Computed values

At the AM05 level, a Cd_Ga center in Ga₂InScO₆ [P3̄m1, #164] (1/6 substitution) shows a net spin magnetic moment per cell of 0.989 Bohr magnetons and a highest spin magnetic moment among all atomic sites of 0.228 Bohr magnetons. According to LDA, the (100) Nb₃CN₂ surface [C2/m, #12] (film 14.1 angstroms in thickness) has a vacuum work function of 3.91 eV.